Calculated properties

1. HfFeGe (space group P6<sub>3</sub>/mmc): MACE-MPA-0 (machine-learned potential) lowest optical phonon at the zone centre (negative if imaginary) -92.84 cm⁻¹
2. CO<sub>2</sub> (space group P4<sub>2</sub>/mnm), at 3 GPa: r2SCAN+D3(BJ) lowest optical phonon at the zone centre (negative if imaginary) 138.6 cm⁻¹
3. SrLa2PbO6 (space group R-3): PBEsol lowest optical phonon at the zone centre (negative if imaginary) 116.9 cm⁻¹, mean electronic relative permittivity 4.647, long-wavelength refractive index (mean over directions) 2.156, birefringence (extraordinary less ordinary index) -0.043
4. C<sub>6</sub>H<sub>5</sub>ClN<sub>2</sub> (space group P-1): PET-OMat-S+D3(BJ) (machine-learned potential) lowest optical phonon at the zone centre (negative if imaginary) 53.34 cm⁻¹
5. SrPtSn<sub>2</sub>Ge (space group I4mm): PET-OMat-S (machine-learned potential) lowest optical phonon at the zone centre (negative if imaginary) 60.30 cm⁻¹
6. TiS<sub>2</sub>, 2D form: PET-OMat-S (machine-learned potential) lowest optical phonon at the zone centre (negative if imaginary) 54.28 cm⁻¹
7. CoAgCu5 (space group R3m): SevenNet-0 (machine-learned potential) lowest optical phonon at the zone centre (negative if imaginary) 40.01 cm⁻¹
8. C16H22Br6F2N2Pb (space group P-1): SevenNet-l3i5+D3(BJ) (machine-learned potential) lowest optical phonon at the zone centre (negative if imaginary) 11.67 cm⁻¹
9. Rb<sub>2</sub>H<sub>4</sub>AsPO<sub>8</sub> (space group C2): MACE-MPA-0 (machine-learned potential) lowest optical phonon at the zone centre (negative if imaginary) 55.82 cm⁻¹
10. Ti<sub>2</sub>Ni<sub>4</sub>SnGa (space group P4/mmm): HSE06 lowest optical phonon at the zone centre (negative if imaginary) 79.77 cm⁻¹
11. V<sub>8</sub>Pt (space group I4/mmm): PBEsol lowest optical phonon at the zone centre (negative if imaginary) 129.5 cm⁻¹
12. NaCaYF<sub>6</sub> (space group P3): PET-MAD-S 1.6 (machine-learned potential) lowest optical phonon at the zone centre (negative if imaginary) 84.23 cm⁻¹
13. TiSn<sub>3</sub>S<sub>6</sub>Se<sub>2</sub> (space group R-3m): PET-OMAD-S (machine-learned potential) lowest optical phonon at the zone centre (negative if imaginary) 49.99 cm⁻¹
14. SrAuSe<sub>2</sub> (space group C2/m): MACE-MPA-0 (machine-learned potential) lowest optical phonon at the zone centre (negative if imaginary) 20.01 cm⁻¹
15. Ag2CdGeO3Se (space group Cm): PBEsol lowest optical phonon at the zone centre (negative if imaginary) 31.01 cm⁻¹
16. Ga<sub>3</sub>Al<sub>3</sub>N<sub>4</sub>Sb<sub>2</sub> (space group P3m1): MACE-MPA-0 (machine-learned potential) lowest optical phonon at the zone centre (negative if imaginary) 18.33 cm⁻¹